DFT results

Crystal  Symmetry  System  Functional  Remark  Result  observed
Zr3CN2  #164  -  PET-MAD-S 1.6 (machine-learned potential)  -  atomic volume 12.5 Å³/atom  -
(11-20) Pb4SnTe5 surface  #166  9.1 Å thick film  vdW-DF-C09  -  valence band maximum below the vacuum level 4.72 eV  -
Cd3S2Se  P-3m1  As substituting for S, 1 in 8  LDA  doubtful: it includes the strain energy of another functional's geometry  substitutional energy 1.92 eV  -
CoNiSi4  #166  gallium replacing silicon (Ga_Si) (4-fold site), sublattice concentration 1/16  PBEsol  -  density of states N(E) averaged over approximately E_F ± 0.4 eV 0.219 states/eV per atom  -
(0001) CoNi2 surface  #164  6.0 Å thick film  r2SCAN  -  work function Φ 4.70 eV  -
ScNbN2Br2  Pmm2  -  PBE+D3(BJ)  doubtful  one-third of the trace of the high-frequency dielectric tensor 8.319; directionally averaged long-wavelength refractive index 2.884  -
BiSbTe3  -  silicon replacing bismuth (Si_Bi) in a sheet, Si doping level: 25%  PBE  -  thickness excluding van der Waals radii 7.508 Å; average distance from the dopant site to its 6 nearest neighbors 2.923 Å; relative change in area per atom -2.694 %  -
GaAl3N4  Cm  -  PET-OMAD-S (machine-learned potential)  -  atomic volume 10.7 Å³/atom  -
Sb2SSeI2  #31  -  PBE+D3(BJ)  -  a-axis lattice constant 4.082 Å; unit cell dimension b 8.548 Å; c-axis lattice parameter 10.26 Å  -
NaCl-type HfC  -  neutral interstitial hafnium (Hf_i), supercell size: 32 atoms, chemical potential limit: Hf-rich  r2SCAN  -  formation energy E_f 10.49 eV  -
SiGe  #166  neutral germanium antisite on the silicon site (Ge_Si), supercell size: 64 atoms, chemical potential limit: Si-rich  r2SCAN  -  formation energy E_f -0.02 eV  -
PbSnSeTe  #160  neutral vacancy on the tin sublattice (V_Sn), 28-atom simulation cell, with respect to the elemental phases  PBE  -  formation energy E_f 1.38 eV  -
Ta3W3N4  #99  -  WC  -  density of states N(E) averaged over approximately E_F ± 0.4 eV 0.297 states/eV per atom  -
zinc-blende AlN  -  neutral hydrogen in an interstitial position (H_i), 54-atom supercell  PBE  doubtful  net μ_spin per cell 0.002 μ_B; largest atomic spin magnetic moment 0.000 μ_B  -
Au2P3  #12  copper replacing gold (Cu_Au) (2-fold site), sublattice concentration 1/12  PBE+D3  doubtful: it includes the strain energy of another functional's geometry  substitutional energy 0.01 eV  -
WGeSi  I4mm  Sb substituting for Ge, 1 in 9  r2SCAN  -  density of states N(E) averaged over approximately E_F ± 0.4 eV 0.169 states/eV per atom  -
Sn2Mo2SSe7  #156  neutral vacancy on the selenium sublattice (V_Se) (site 2 of 7), 36-atom simulation cell, with respect to the elemental phases  PET-OMat-S (machine-learned potential)  doubtful: it includes the strain energy of another functional's geometry  formation energy E_f 2.49 eV  -
YAlF6  #123  -  r2SCAN  -  mass density 2.971 g/cc; mean nearest-neighbor separation 1.879 Å; mean Y–neighbor distance (6 nearest neighbors) 2.138 Å; mean Al–neighbor distance (6 nearest neighbors) 1.868 Å  -
(110) PtNiGeSi surface  #25  9.5 Å thick film  PBEsol  -  density of states N(E) averaged over approximately E_F ± 0.2 eV 0.234 states/eV per atom  -
zinc-blende CdS  F-43m  (110) surface, 10.3 Å film  HSE06  -  calculated energy gap 2.65 eV  bulk CdS (sphalerite, F-43m): band gap 2.42 eV (298 K)
FeS  -  bismuth replacing iron (Bi_Fe) in a sheet, Bi doping level: 25%  PBE  doubtful  thickness excluding van der Waals radii 3.348 Å; average distance from the dopant site to its 4 nearest neighbors 2.746 Å; relative change in area per atom 17.36 %  -
Na2Li4MnCl8  #139  -  MACE-MPA-0 (machine-learned potential)  -  bulk modulus 25 GPa  -
(110) SiSn surface  #216  4.3 Å slab, dangling bonds saturated with H  PBE  -  surface energy γ relative to the bulk crystal and gas-phase H2 0.269 J m-2  -
(010) AlBN2 surface  #8  6.7 Å thick film  PBE  -  electron affinity 2.72 eV  -
HfZrGeTiO8  #3  -  PBE  -  mass density 5.587 g/cc; mean nearest-neighbor separation 1.946 Å; a-axis lattice constant 5.477 Å; unit cell dimension b 5.494 Å; c-axis lattice parameter 5.790 Å; β (conventional cell) 117.9 deg  -
In2GaN2As  #156  -  PBE+D3(BJ)  -  density of states N(E) averaged over approximately E_F ± 0.2 eV 0.198 states/eV per atom  -
Tl6Al5GaS3Se9  #157  -  PBE+D3(BJ)  -  conduction-band effective mass 0.10 m_e  -
Ge3Si2C3  #156  neutral germanium antisite on the silicon site (Ge_Si) (site 1 of 2), 32-atom simulation cell, with respect to the elemental phases  PBE+D3(BJ)  doubtful: it includes the strain energy of another functional's geometry  formation energy E_f 0.76 eV  -
Ti3CN2  #164  neutral vacancy on the carbon sublattice (V_C), 24-atom simulation cell, with respect to the elemental phases  LDA  doubtful: it includes the strain energy of another functional's geometry  formation energy E_f 1.17 eV  -
low cristobalite (SiO2)  -  (001) slab, 12.4 Å thick film  r2SCAN  -  valence band maximum below the vacuum level 8.44 eV  SiO2 (amorphous): ionisation energy 9.4 eV
Na2ZnGeO4  C2/m  -  HSE06@PBE  -  calculated energy gap 3.48 eV  -
ZrTa2C3  P-3m1  Sc substituting for Zr, 1 in 4  PBEsol  -  density of states N(E) averaged over approximately E_F ± 0.4 eV 0.276 states/eV per atom  -